DFT results

CoCuCr₂O₈ (C2/m) | BEEF-vdW (remark: doubtful: it includes the strain energy of another functional's geometry) | mixing energy relative to CuCrO₄ and CoCrO₄ in the Cmcm structure -40.87 meV atom⁻¹